Computed values

[r2SCAN] In4GeS3 [I4/mmm]: magnetic moment per atom = 0.00 μB/atom
[G0W0@r²SCAN] monoclinic MgBe₃C₄O₁₂ [C2]: calculated G₀W₀ quasiparticle band gap = 9.89 eV
[r2SCAN] cubic Cu₃As [Pm3̄m]: bulk modulus B0 = 139 GPa
[r2SCAN] orthorhombic MoTaZr₄C₂N₂ [Pmma]: magnetic moment per atom = 0.00 μB/atom
[HSE06] RbSr3Cu11AuO16 [Imm2]: V/N = 14.4 A^3/atom
[r²SCANh] tetragonal NaCaMg₄Cr₄Si₅O₂₄As [I4̄c2]: E_f = -2.77 eV atom⁻¹
[r2SCAN] TiV2Mn2 [I4/mmm], (105) surface: workfunction = 4.62 eV
[an optimally tuned hybrid with spin-orbit coupling] monoclinic Nb₃Th₂CuO₁₂ [C2/c]: calculated band-gap energy = 3.50 eV
[r²SCAN+rVV10] rhombohedral Th₆SrNa₆F₃₀ [R3̄]: magnetic moment per atom = 0.00 μB/atom
[r2SCAN] trigonal Al₃₅O₃N₃₃ [P3m1]: bulk modulus B0 = 200 GPa
[HSE06+D3] GeSi3C4 [Pmn21]: calculated band-gap energy = 3.19 eV
[r2SCAN] orthorhombic RbY₃C₅N₁₀ [Pnna]: magnetic moment per atom = 0.00 μB/atom
[r2SCAN] tetragonal Al₂LiNaTe₄ [I4̄]: magnetic moment per atom = 0.00 μB/atom
[the study of a defect (r²SCAN+rVV10, along one configuration coordinate)] monoclinic AlMg₂CuTe₄ [Pc], substitutional Ni on the Cu site: room-temperature spectral width of the acceptor emission = 0.25 eV, Huang-Rhys factor of the defect = 9.2
[r2SCAN] rhombohedral Nb₃HfO₆ [R3̄]: volumetric mass density = 6.58 g/cm3, ΔE vs. competing phases = -15 meV per atom, cohesion energy = 7.16 eV atom⁻¹
[r2SCAN] orthorhombic NbTaZnO₆ [P2₁2₁2]: V/N = 11.4 A^3/atom
[r²SCAN+rVV10] KZr2OTe2 [P4/mmm]: magnetic moment per atom = 0.00 μB/atom
[r2SCAN] BeGe2B2O8 [I41/acd]: volumetric mass density = 5.01 g/cm3, cohesion energy = 5.76 eV atom⁻¹
[r²SCAN+rVV10] orthorhombic AlBe₂SbTe₂ [Pmmm]: volumetric mass density = 3.77 g/cm3, ΔE vs. competing phases = 299 meV per atom, cohesion energy = 3.31 eV atom⁻¹
[r²SCAN+U] monoclinic MoVO₅ [C2/m] (remark: the magnetic order is undecided): magnetic moment per atom = 0.14 μB/atom
[r2SCAN] SrPa2O6 [I4/mmm]: E_f = -3.82 eV atom⁻¹
[r2SCAN] orthorhombic Mo₂Cr₃O₁₂ [Pbcn], (001) facet: surface energy γ = 0.74 J/m²
[r2SCAN] orthorhombic ReCaB₄ [Pbam]: E_f = -0.44 eV atom⁻¹
[r2SCAN] hexagonal Hf₃Li₂N₄ [P6₃/mmc]: magnetic moment per atom = 0.00 μB/atom
[r2SCAN] tetragonal Co₅Ta₄Sb₅ [I4̄]: volumetric mass density = 10.66 g/cm3, ΔE vs. competing phases = -132 meV per atom, cohesion energy = 5.18 eV atom⁻¹
[r2SCAN] tetragonal NbZr₂Si₂ [P4/mbm], (301) facet: surface energy γ = 2.38 J/m²
[r2SCAN] hexagonal InBaI₃ [P6₃/m]: bulk modulus B0 = 26 GPa
[r²SCAN+rVV10] monoclinic Ca₂As₂O₇ [C2]: elastic shear modulus = 36 GPa, Young modulus = 95 GPa
[r2SCAN] quaternary Heusler MnCoNiSn [F-43m], (311) surface: surface energy γ = 1.76 J/m²
[HSE06] triclinic W₈PtO₂₃ [P1]: V/N = 14.2 A^3/atom
[r²SCAN+D4] ThTe2 [P-62m]: V/N = 31.4 A^3/atom
[the study of a defect (r²SCAN, against HSE06's band edges)] tetragonal ZnMg₃O₄ [P4/mmm], substitutional Cr on the Mg site: formation energy of the defect with the Fermi level at mid-gap, under growth conditions that favour it = -0.03 eV